First-principles data

Within r2SCAN+rVV10, the reaction CoCp(CO)2 → C7H4CoO2* + H* (by C-H scission; CoCp(CO)2 = dicarbonyl(cyclopentadienyl)cobalt) on bare Cu(111) slab (slab cell with a surface area of 0.88 nm²) (remark: not checked against measurements) is found to have a ΔE_rxn (separated reactants → adsorbed products) of -1.15 eV.
Within rev-vdW-DF2//r2SCAN+rVV10, the reaction Mo(CO)6 → Mo(CO)5* + CO* at a full inhibitor layer of benzotriazole (bound by benzotriazole → C6H4N3* + ½ H2; 5.0 per nm²), less one molecule per cell, on bare TiN(100) (1.78 nm² cell) (remark: not checked against measurements; a structure isn't fully relaxed) is found to have a ΔE_rxn (separated reactants → adsorbed products) of 1.88 eV.
Within rev-vdW-DF2//r2SCAN+rVV10, the reaction RuCpEt(CO)2 → Ru(C5H5)Et(CO)* + CO (RuCpEt(CO)2 = dicarbonyl(cyclopentadienyl)(ethyl)ruthenium) at a full inhibitor layer of acetic acid (bound by AcOH + OH* → C2H3O2* + H2O; 3.4 per nm²), less one molecule per cell, on amorphous SiO₂ film surface with an areal OH density of 4.1/nm² (slab cell with a surface area of 1.45 nm²) (remark: not checked against measurements; one patch of a glass that a learned potential made; the slab has a lower form) is found to have a ΔE_rxn (separated reactants → adsorbed products) of 1.51 eV.
Within rev-vdW-DF2//r2SCAN+rVV10, the reaction Ru(PhEt)(Et-chd) → Ru(PhEt)* + Et-chd* (Ru(PhEt)(Et-chd) = (1-ethyl-1,4-cyclohexadiene)(ethylbenzene)ruthenium) on bare Co(0001) slab (slab cell with a surface area of 1.47 nm²) (remark: not checked against measurements) is found to have a reaction energy before product desorption, relative to the separated reactants, with the surface annealed of -3.05 eV.
The reaction O-H* + HfCpCl3 → O-HfCl3* + CpH (HfCpCl3 = trichloro(cyclopentadienyl)hafnium) at a full inhibitor layer of acetic acid (bound by AcOH + OH* → C2H3O2* + H2O; 6.7 per nm²), less one molecule per cell, on amorphous HfO₂ film surface with an areal OH density of 6.7/nm² (slab cell with a surface area of 1.19 nm²) was studied in r2SCAN+rVV10 (remark: not checked against measurements; a surface atom is drawn up, over an unknown barrier; one patch of a glass that a learned potential made), where its ΔE_rxn (separated reactants → adsorbed products) equals -0.48 eV and its ΔE_rxn (separated reactants → separated products) equals -0.07 eV.
Within optB88-vdW//r2SCAN+rVV10, the reaction Hf(NO3)4 → HfN4O12* (with its ring open) at a full inhibitor layer of aniline (bound by aniline → C6H6N* + ½ H2; 2.7 per nm²), less one molecule per cell, on bare W(110) (1.48 nm² cell) (remark: not checked against measurements; other bonds change too) is found to have a ΔE_rxn (separated reactants → adsorbed products) of -9.44 eV.
The reaction C6H6N* + H2 → aniline + H* at a full inhibitor layer of aniline (bound by aniline + OH* → C6H6N* + H2O; 2.7 per nm²) on amorphous MoO₃ with 4.1 OH/nm² (model of the native oxide on Mo) (slab cell with a surface area of 1.46 nm²) was studied in rev-vdW-DF2//r2SCAN+rVV10 (remark: r2SCAN+rVV10 missed its lab check on layers' densities and losses; one patch of a glass that a learned potential made), where its ΔE_rxn (separated reactants → adsorbed products) equals 0.44 eV.
Within rev-vdW-DF2//r2SCAN+rVV10, the reaction [O]* + MoO2Cl2 → Cl* + [O]MoO2Cl* at a full inhibitor layer of CF3COOH (bound by CF3COOH → C2OF3* + O* + ½ H2; 3.9 per nm²) on bare Mo(110) slab (slab cell with a surface area of 1.54 nm²) (remark: not checked against measurements; what leaves is a radical) is found to have a ΔE_rxn (separated reactants → separated products) of 3.54 eV.
Within RPBE//r2SCAN+rVV10, the reaction O-H* + MoO2Br2 → O-MoOBr2(OH)* on model Ru native oxide: disordered RuO₂ overlayer on Ru(0001), 3.8 OH per nm² (slab cell with a surface area of 1.57 nm²) (remark: not checked against measurements; its electronic state is in doubt; one patch of a glass that a learned potential made; other bonds change too) is found to have a ΔE_rxn (separated reactants → adsorbed products) of 1.24 eV.
The reaction [C6H5O]* + Hf(NMe2)4 → NMe2* + [C6H5O]Hf(NMe2)3* (Hf(NMe2)4 = tetrakis(dimethylamido)hafnium) at a full inhibitor layer of phenol (bound by phenol → C6H5O* + ½ H2; 2.5 per nm²) on bare Ru(0001) slab (slab cell with a surface area of 1.57 nm²) was studied in rev-vdW-DF2//r2SCAN+rVV10 (remark: not checked against measurements), where its ΔE_rxn (separated reactants → adsorbed products) equals -0.24 eV.
The reaction Hf(NMe2)4 → Hf(NMe2)3* + NMe2* (Hf(NMe2)4 = tetrakis(dimethylamido)hafnium) on pristine cubic TaN(100), distorted (slab cell with a surface area of 1.54 nm²) was studied in optB88-vdW//r2SCAN+rVV10 (remark: not checked against measurements; a structure isn't fully relaxed; its electronic state is in doubt; the ideal slab's distortion is peculiar to this cell), where its ΔE_rxn (separated reactants → adsorbed products) equals -3.87 eV.
The reaction O-H* + Mo(C6H6)2 → O-Mo(C6H6)(C6H6·H)* on amorphous TiO₂ film surface with an areal OH density of 4.1/nm² (slab cell with a surface area of 1.46 nm²) was studied in optB88-vdW//r2SCAN+rVV10 (remark: not checked against measurements; a structure isn't fully relaxed; one patch of a glass that a learned potential made), where its ΔE_rxn (separated reactants → adsorbed products) equals -1.29 eV.
Within rev-vdW-DF2//r2SCAN+rVV10, the reaction N-H* + HfCl4 → N-HfCl3* + HCl at a full inhibitor layer of (3-aminopropyl)triethoxysilane (bound by APTES → SiC9H22NO3* + H*; 1.7 per nm²) on amorphous Si₃N₄ surface with 4.3 NH₂ nm⁻² and 4.3 NH nm⁻² (slab cell with a surface area of 1.16 nm²) (remark: not checked against measurements; its edge-sharing tetrahedra may be unusually reactive; one patch of a glass that a learned potential made; other bonds change too; the reference layer relaxed to a lower form; the slab has a lower form) is found to have a ΔE_rxn (separated reactants → adsorbed products) of -0.77 eV and a ΔE_rxn (separated reactants → separated products) of 0.04 eV.
The reaction Si-H* + MoOCl4 → Si-(MoOCl4·H)* on H-terminated Si(110) (one H per top-layer Si atom) (slab cell with a surface area of 1.25 nm²) was studied in HSE06-D3(BJ)//r2SCAN+rVV10 (remark: not checked against measurements), where its ΔE_rxn (separated reactants → adsorbed products) equals -0.57 eV.